Computed values

* CsPdC2N2Br in I4/mmm: r²SCAN crystallographic density D_x 3.527 g/cm3, average nearest-neighbor distance ⟨d_NN⟩ 1.939 Å, a-axis lattice constant 7.213 Å, c-axis lattice parameter 13.44 Å, average distance from Pd to its 4 nearest neighbors 1.969 Å
* Al5InSb6 in P31m, No. 157: r²SCAN crystallographic density D_x 4.464 g/cm3, average nearest-neighbor distance ⟨d_NN⟩ 2.687 Å, a-axis lattice constant 7.618 Å, c-axis lattice parameter 7.255 Å, average distance from In to its 4 nearest neighbors 2.824 Å, average distance from Al to its 4 nearest neighbors 2.680 Å
* La4MoSeS2Te8 in Cm, No. 8: rev-vdW-DF2 crystallographic density D_x 6.416 g/cm3, average nearest-neighbor distance ⟨d_NN⟩ 2.890 Å, a-axis lattice constant 8.757 Å, b 8.735 Å, c-axis lattice parameter 12.48 Å, conventional unit-cell parameter β 100.1 °
* Ba6Sr5CaMg4 in C2/m, No. 12: r²SCAN crystallographic density D_x 2.932 g/cm3, average nearest-neighbor distance ⟨d_NN⟩ 3.802 Å, a-axis lattice constant 8.496 Å, b 21.96 Å, c-axis lattice parameter 8.496 Å, conventional unit-cell parameter β 90.13 °
* Cu2CoIrS4 in Pm, No. 6: r²SCAN crystallographic density D_x 6.099 g/cm3, average nearest-neighbor distance ⟨d_NN⟩ 2.187 Å, a-axis lattice constant 6.015 Å, b 3.478 Å, c-axis lattice parameter 6.891 Å, average distance from Ir to its 6 nearest neighbors 2.360 Å
* Ni3PtTiSi3 in Cmm2, No. 35: r²SCAN crystallographic density D_x 8.338 g/cm3, average nearest-neighbor distance ⟨d_NN⟩ 2.445 Å, a-axis lattice constant 5.337 Å, b 7.389 Å, c-axis lattice parameter 5.084 Å, average distance from Ni to its 12 nearest neighbors 2.615 Å
* Ta3Te4 in P6_3/m, No. 176: r²SCAN crystallographic density D_x 9.534 g/cm3, average nearest-neighbor distance ⟨d_NN⟩ 2.811 Å, a-axis lattice constant 10.79 Å, c-axis lattice parameter 3.637 Å, average distance from Ta to its 8 nearest neighbors 2.881 Å
* Mg2CdHgTeSe3 in P1, No. 1: r²SCAN crystallographic density D_x 5.153 g/cm3, average nearest-neighbor distance ⟨d_NN⟩ 2.623 Å, a-axis lattice constant 6.156 Å, b 6.158 Å, c-axis lattice parameter 7.542 Å, average distance from Te to its 4 nearest neighbors 2.786 Å
* Ag6Cu3Al2Sn4 in C2/m, No. 12: rVV10 crystallographic density D_x 7.521 g/cm3, average nearest-neighbor distance ⟨d_NN⟩ 2.768 Å, a-axis lattice constant 12.96 Å, b 4.276 Å, c-axis lattice parameter 12.60 Å, conventional unit-cell parameter β 120.2 °
* Cd4Pt4Si3Ge in Pm, No. 6: r²SCAN crystallographic density D_x 11.17 g/cm3, average nearest-neighbor distance ⟨d_NN⟩ 2.590 Å, a-axis lattice constant 6.713 Å, b 3.859 Å, c-axis lattice parameter 7.960 Å, conventional unit-cell parameter β 90.51 °
* Ag2Ga4As2SeS3 in C2: PBEsol crystallographic density D_x 5.126 g/cm3, average nearest-neighbor distance ⟨d_NN⟩ 2.383 Å, a-axis lattice constant 5.508 Å, b 17.50 Å, c-axis lattice parameter 5.509 Å, conventional unit-cell parameter β 90.55 °
* GeTeSe in P2_1/c, No. 14: rev-vdW-DF2 crystallographic density D_x 5.138 g/cm3, average nearest-neighbor distance ⟨d_NN⟩ 2.488 Å, a-axis lattice constant 7.155 Å, b 7.867 Å, c-axis lattice parameter 6.914 Å, conventional unit-cell parameter β 112.0 ° [experiment: GeTeSe (α): density 5.6 g/cm³]
* LiZrAu4 in F-43m, No. 216: r²SCAN crystallographic density D_x 13.04 g/cm3, average nearest-neighbor distance ⟨d_NN⟩ 2.864 Å, a-axis lattice constant 7.671 Å, average distance from Au to its 6 nearest neighbors 2.712 Å
* Y7Ni2TeSe in Imm2: r²SCAN crystallographic density D_x 5.572 g/cm3, average nearest-neighbor distance ⟨d_NN⟩ 2.899 Å, a-axis lattice constant 3.859 Å, b 15.37 Å, c-axis lattice parameter 9.510 Å, average distance from Te to its 7 nearest neighbors 3.156 Å
* SrCaTa2N2O4 in Pm, No. 6: r²SCAN crystallographic density D_x 7.423 g/cm3, average nearest-neighbor distance ⟨d_NN⟩ 2.053 Å, a-axis lattice constant 5.709 Å, b 3.960 Å, c-axis lattice parameter 5.754 Å, conventional unit-cell parameter β 90.50 °
* W4Mo4SeSTe14 in P1: r2SCAN+rVV10 crystallographic density D_x 8.327 g/cm3, average nearest-neighbor distance ⟨d_NN⟩ 2.656 Å, a-axis lattice constant 7.008 Å, b 7.008 Å, c-axis lattice parameter 14.57 Å, average distance from Se to its 3 nearest neighbors 2.565 Å
* Zn6GeO8 in Fm-3m, No. 225: PBEsol crystallographic density D_x 6.390 g/cm3, average nearest-neighbor distance ⟨d_NN⟩ 2.029 Å, average distance from Zn to its 6 nearest neighbors 2.134 Å
* AgAu5Cu in Imm2, No. 44: r²SCAN crystallographic density D_x 16.40 g/cm3, average nearest-neighbor distance ⟨d_NN⟩ 2.810 Å, a-axis lattice constant 2.912 Å, b 3.914 Å, c-axis lattice parameter 20.55 Å, average distance from Ag to its 12 nearest neighbors 2.902 Å
* Y2Co3Al in R-3m, No. 166: PBEsol crystallographic density D_x 6.879 g/cm3, average nearest-neighbor distance ⟨d_NN⟩ 2.576 Å, a-axis lattice constant 5.250 Å, c-axis lattice parameter 11.58 Å, average distance from Co to its 12 nearest neighbors 2.759 Å
* Ca2TiGeO6 in I4/m, No. 87: HSE06 crystallographic density D_x 4.586 g/cm3, average nearest-neighbor distance ⟨d_NN⟩ 1.998 Å, a-axis lattice constant 5.301 Å, c-axis lattice parameter 7.644 Å, average distance from Ti to its 6 nearest neighbors 1.939 Å, average distance from Ge to its 6 nearest neighbors 1.882 Å
* MgAl2SnAs4 in I-42m, No. 121: HSE06 crystallographic density D_x 4.121 g/cm3, average nearest-neighbor distance ⟨d_NN⟩ 2.505 Å, a-axis lattice constant 5.848 Å, c-axis lattice parameter 11.70 Å, average distance from Al to its 4 nearest neighbors 2.475 Å
* TaTiRh2Cu8 in P-4m2, No. 115: r²SCAN crystallographic density D_x 10.38 g/cm3, average nearest-neighbor distance ⟨d_NN⟩ 2.495 Å, average distance from Ta to its 16 nearest neighbors 2.810 Å, average distance from Ti to its 16 nearest neighbors 2.815 Å
* InFe3Ir4O14 in R-3m, No. 166: PBEsol (remark: not the ground state) crystallographic density D_x 9.107 g/cm3, average nearest-neighbor distance ⟨d_NN⟩ 1.989 Å, a-axis lattice constant 6.888 Å, c-axis lattice parameter 16.98 Å, average distance from In to its 8 nearest neighbors 2.319 Å, average distance from Fe to its 8 nearest neighbors 2.237 Å
* Nb3FeNi in Fmmm, No. 69: r²SCAN crystallographic density D_x 8.375 g/cm3, average nearest-neighbor distance ⟨d_NN⟩ 2.448 Å, a-axis lattice constant 5.209 Å, b 8.588 Å, c-axis lattice parameter 13.94 Å, mean shortest distance from Ni to any other atom 2.205 Å
* Ga4Sb3As in Amm2, No. 38: r²SCAN crystallographic density D_x 5.176 g/cm3, average nearest-neighbor distance ⟨d_NN⟩ 2.568 Å, a-axis lattice constant 4.266 Å, b 10.52 Å, c-axis lattice parameter 10.29 Å, average distance from As to its 4 nearest neighbors 2.522 Å
* Ba3SrMg4Ag4 in Amm2: r²SCAN crystallographic density D_x 4.612 g/cm3, average nearest-neighbor distance ⟨d_NN⟩ 3.094 Å, a-axis lattice constant 6.662 Å, b 6.639 Å, c-axis lattice parameter 16.74 Å, average distance from Ba to its 9 nearest neighbors 3.645 Å
* AgCd2BSe4 in I-4, No. 82: r²SCAN crystallographic density D_x 5.730 g/cm3, average nearest-neighbor distance ⟨d_NN⟩ 2.300 Å, a-axis lattice constant 5.779 Å, c-axis lattice parameter 11.44 Å, average distance from Cd to its 4 nearest neighbors 2.678 Å
* Pd10CdNi in C2/m, No. 12: r²SCAN crystallographic density D_x 11.40 g/cm3, average nearest-neighbor distance ⟨d_NN⟩ 2.710 Å, a-axis lattice constant 9.146 Å, b 8.303 Å, c-axis lattice parameter 4.807 Å, conventional unit-cell parameter β 99.66 °
* Sr3MgC8 in Cm, No. 8: HSE06 crystallographic density D_x 2.994 g/cm3, average nearest-neighbor distance ⟨d_NN⟩ 1.692 Å, a-axis lattice constant 15.26 Å, b 3.950 Å, c-axis lattice parameter 7.402 Å, conventional unit-cell parameter β 107.6 °
* Ta3NbMo4 in Im-3m: r²SCAN crystallographic density D_x 12.72 g/cm3, average nearest-neighbor distance ⟨d_NN⟩ 2.785 Å, a-axis lattice constant 6.432 Å, average distance from Mo to its 8 nearest neighbors 2.785 Å, average distance from Nb to its 8 nearest neighbors 2.785 Å
* Mg2Hf2Pt4SbAs3 in C2, No. 5: r²SCAN crystallographic density D_x 10.81 g/cm3, average nearest-neighbor distance ⟨d_NN⟩ 2.650 Å, a-axis lattice constant 8.693 Å, b 12.38 Å, c-axis lattice parameter 6.126 Å, conventional unit-cell parameter β 134.4 °
* Cu4ZnHgGe2Se6Te2 in Amm2, No. 38: r²SCAN crystallographic density D_x 6.057 g/cm3, average nearest-neighbor distance ⟨d_NN⟩ 2.455 Å, a-axis lattice constant 8.231 Å, b 8.171 Å, c-axis lattice parameter 11.37 Å, average distance from Hg to its 4 nearest neighbors 2.708 Å